Computed values

Crystal, Space group, Method, Result
tetragonal Zr2N, P42/mnm, r2SCAN meta-GGA, ρ(300 K) for 8 nm × 8 nm wire from r2SCAN 22.3 μΩ-cm
tetragonal ThRhPd2, P4/mmm, r2SCAN meta-GGA, ρ(300 K) for 8 nm × 8 nm wire from r2SCAN 17.3 μΩ-cm
hexagonal HoBeSi, P63/mmc, r2SCAN meta-GGA, ρ(300 K) for 8 nm × 8 nm wire from r2SCAN 28.8 μΩ-cm
rhombohedral Sc2B3H, R-3m, r2SCAN meta-GGA, ρ(300 K) for 8 nm × 8 nm wire from r2SCAN 25.4 μΩ-cm
BaOs2P2, I4/mmm, r2SCAN meta-GGA, ρ(300 K) for 8 nm × 8 nm wire from r2SCAN 43.0 μΩ-cm
cubic Si7As, P-43m, r2SCAN meta-GGA, ρ(300 K) for 8 nm × 8 nm wire from r2SCAN 53.0 μΩ-cm
Li2NiSn2, I41/amd, r2SCAN meta-GGA, ρ(300 K) for 8 nm × 8 nm wire from r2SCAN 22.0 μΩ-cm
NiPtInSb, P3m1, r2SCAN meta-GGA, ρ(300 K) for 8 nm × 8 nm wire from r2SCAN 14.5 μΩ-cm
LaNiAs, P-6m2, r2SCAN meta-GGA, ρ(300 K) for 8 nm × 8 nm wire from r2SCAN 85.2 μΩ-cm
cubic Ni2AlSi, Fm-3m, r2SCAN meta-GGA, ρ(300 K) for 8 nm × 8 nm wire from r2SCAN 22.3 μΩ-cm
hexagonal Th3Al2Si3H, P-62m, r2SCAN meta-GGA, ρ(300 K) for 8 nm × 8 nm wire from r2SCAN 50.7 μΩ-cm
orthorhombic NaCa2Pd2, Immm, r2SCAN meta-GGA, ρ(300 K) for 8 nm × 8 nm wire from r2SCAN 15.1 μΩ-cm
orthorhombic NaLiAu, Imma, r2SCAN meta-GGA, ρ(300 K) for 8 nm × 8 nm wire from r2SCAN 12.4 μΩ-cm
LiHg3, P63/mmc, r2SCAN meta-GGA, ρ(300 K) for 8 nm × 8 nm wire from r2SCAN 34.1 μΩ-cm
cubic MgIr4Al3, Im-3m, r2SCAN meta-GGA, ρ(300 K) for 8 nm × 8 nm wire from r2SCAN 15.4 μΩ-cm; electronic thermal conductivity at room temperature 451 W/(m K)
trigonal LiNi2Ge2, P-3m1, r2SCAN meta-GGA, ρ(300 K) for 8 nm × 8 nm wire from r2SCAN 20.0 μΩ-cm
orthorhombic Zr2Ga3, Fdd2, r2SCAN meta-GGA, ρ(300 K) for 8 nm × 8 nm wire from r2SCAN 40.6 μΩ-cm
tetragonal BaGa3Sn, I4mm, r2SCAN meta-GGA, ρ(300 K) for 8 nm × 8 nm wire from r2SCAN 32.5 μΩ-cm
orthorhombic YbPb2, Cmmm, r2SCAN meta-GGA, ρ(300 K) for 8 nm × 8 nm wire from r2SCAN 28.1 μΩ-cm
tetragonal YbOs2P2, I4/mmm, r2SCAN meta-GGA, ρ(300 K) for 8 nm × 8 nm wire from r2SCAN 18.5 μΩ-cm
tetragonal LaPdGe3, I4mm, r2SCAN meta-GGA, ρ(300 K) for 8 nm × 8 nm wire from r2SCAN 26.9 μΩ-cm
rhombohedral AcPd3, R-3m, r2SCAN meta-GGA, ρ(300 K) for 8 nm × 8 nm wire from r2SCAN 66.0 μΩ-cm
tetragonal Ir2TaAl, I4/mmm, r2SCAN meta-GGA, ρ(300 K) for 8 nm × 8 nm wire from r2SCAN 21.4 μΩ-cm
cubic ScNi, Pm-3m, r2SCAN meta-GGA, ρ(300 K) for 8 nm × 8 nm wire from r2SCAN 13.3 μΩ-cm